## SrRhSn in P4/nmm
rMS-RPBEl results
V/N: 26.3 Å³/atom